AuSn (10$\bar{1}$1) (P6$_3$/mmc) grown on RuSi (100) (P2$_1$3); r2SCAN+rVV10; interface dipole Δ: -0.38 eV